* Ni2ZrIn [Pmma]: r2SCAN reflectance at 450 nm 52 %, reflectance at 550 nm 55 %, reflectance at 633 nm 59 %, reflectance at 650 nm 60 %